Calculated properties

With r²SCAN, we obtain for I replacing Se (I_Se) in hexagonal Y2TeSe (space group P63/mmc, No. 194) (1 in 8) a substitution energy E_sub of 2.82 eV.

With TM, we obtain for Pd replacing Ni (Pd_Ni) in cubic NiZnAs (space group F-43m, No. 216) (1 in 8) a near-Fermi-level density of states (DOS, window half-width ≈ 0.4 eV) of 0.405 states/eV per atom.